At the r2SCAN+rVV10//rev-vdW-DF2 level, the reaction HI* → H* + I* on Mo(110) precovered with 1.1 PhMe per nm² (1.75 nm² cell) (remark: not checked against measurements) shows a ΔE_rxn (species adsorbed separately) of -2.80 eV.
According to r2SCAN+rVV10, the reaction SiH(NMe2)3 → SiH(NMe2)2* + NMe2* (dissociative adsorption) on bare β-Si3N4(0001) (1.50 nm² cell) has a ZPE(TS) − ZPE(adsorbed reactants) of -0.07 eV, a ZPE correction to the TS energy (relative to separated reactants) of 0.02 eV, a zero-point correction to the adsorption energy of the unreacted molecule of 0.09 eV and a ΔZPE of reaction from the separated reactants to the product of 0.02 eV.
According to transition-state theory on r2SCAN+rVV10, the reaction Si-N + H2 → Si-H + H-N of one molecule with one Si-N bond in a-SiCN:H (21 at.% H, Si46N32C26H28) (at one 1.94 Å bond picked for a low transition state, with the attacked Si bonded to 2 N and 2 C, and the leaving N to 3 Si at angles of 103° and 144° to the bond) (remark: not checked against measurements; the glass is a bond-switching model; no tunnelling or back reaction) has a pre-exponential factor including the ZPE term at 25 °C (log10 of the value in s⁻¹) of 11.6, a pre-exponential factor including the ZPE term at 400 °C (log10 of the value in s⁻¹) of 11.6 and a pre-exponential factor including the ZPE term at 900 °C (log10 of the value in s⁻¹) of 11.5.
At the HSE06 on r2SCAN+rVV10 geometries level, HfS2, P-3m1 phase, with 11.1% of Hf replaced by Re (1.7 × 10^21 cm^-3) (bulk layered crystal, periodic array of neutral dopants, at the undoped r2SCAN+rVV10 lattice, no spin-orbit coupling) (remark: not checked against measurements) shows a mean energy of the second-lowest majority-spin Re d level in the valence band (above the valence band edge) of -0.100 eV, a bottom of the second-lowest majority-spin Re d level in the valence band (above the valence band edge) of -0.100 eV, a top of the second-lowest majority-spin Re d level in the valence band (above the valence band edge) of -0.100 eV, a filling of the second-lowest majority-spin Re d level in the valence band of 100 % and a share on Re of the second-lowest majority-spin Re d level in the valence band of 38 %.